DFT results

PBEsol0 run on scheelite LuNbO4 (space group I41/a) finished: calculated min. direct gap = 6.285 eV
r²SCAN run on tetragonal Ag8Co (space group I4/mmm, no. 139) (remark: not the ground state) finished: magnetic moment per atom = 0.22 μB/atom